{"formula": "Al2Ga4Sb3As3", "sg": "P-4m2, No. 115", "xc": "DFT-HSE06", "calculated E_g (direct) [eV]": 0.925}
{"formula": "SnHg2GeP4", "sg": "I-4, No. 82", "xc": "r2SCAN+rVV10", "mean atomic volume [Å^3/atom]": 23.6}
{"formula": "WCrSi2C4", "sg": "P3m1", "xc": "DFT-r2SCAN", "total magnetic moment per atom [Bohr magnetons per atom]": 0.29}
{"formula": "Bi2ScNaO6", "sg": "R3, No. 146", "xc": "DFT-r2SCAN", "mean atomic volume [Å^3/atom]": 14.0}
{"formula": "AlSc2N3", "sg": "I4/mmm, No. 139", "xc": "GW (G0W0 from r2SCAN)", "calculated E_g (direct) [eV]": 1.554}
{"formula": "NaGeH", "sg": "P21/m, No. 11", "xc": "MS2", "remark": "doubtful: it includes the strain energy of another functional's geometry", "ΔH_f [eV/atom]": -0.14}
{"formula": "Co2RuScC", "sg": "P4/mmm, No. 123", "case": "-2% biaxial strain in the (001) plane", "xc": "DFT-r2SCAN", "lowest optical phonon frequency at Γ (imaginary shown as negative) [cm^-1]": 137.4}
{"formula": "Tl2Sc2SSe3", "sg": "P3m1, No. 156", "xc": "DFT (LDA)", "mean atomic volume [Å^3/atom]": 23.2}
{"formula": "SnSc2O5", "sg": "Cmc21, No. 36", "xc": "DFT-PBEsol", "hole effective mass (harmonic mean over directions) [mₑ]": 5.943}
{"formula": "NiTi", "sg": "P4/nmm, No. 129", "xc": "DFT-HSE06", "mean density of states in a window of roughly ±0.2 eV centred on E_F [states/eV per atom]": 0.763, "mean Fermi velocity ⟨v_F⟩ [10⁵ m/s]": 2.656}
{"formula": "SrAu2Te2", "sg": "I4/mmm", "xc": "HSE03", "calculated E_g (direct) [eV]": 0.258}
{"formula": "CdRb2F4", "sg": "I4/mmm, No. 139", "xc": "DFT-r2SCAN", "remark": "without LO-TO splitting", "highest-frequency Γ mode without LO–TO splitting [cm^-1]": 441}
{"formula": "Al2B3N5", "sg": "R3m, No. 160", "case": "-2.25% biaxial strain in the (0001) plane", "xc": "PET-MAD-S 1.6 (machine-learned potential)", "mean atomic volume [Å^3/atom]": 7.4}
{"formula": "YCu4Ga", "sg": "Cmmm", "xc": "DFT-PBEsol", "mean atomic volume [Å^3/atom]": 14.7}
{"formula": "Pt2ZrMgSr", "sg": "I-4m2, No. 119", "xc": "DFT-PBEsol", "C33 [GPa]": 151.7, "C44 [GPa]": 21.68, "direction-averaged Drude plasma frequency [eV]": 3.218, "free-carrier plasma energy in the ab plane [eV]": 3.294, "c-axis Drude plasma frequency [eV]": 3.062, "orientation-averaged ρλ product [10⁻¹⁶ Ω m²]": 17.36}
{"formula": "Al2ZnHf3", "sg": "P4/mmm, No. 123", "xc": "r2SCAN+rVV10+SOC", "mean atomic volume [Å^3/atom]": 18.1}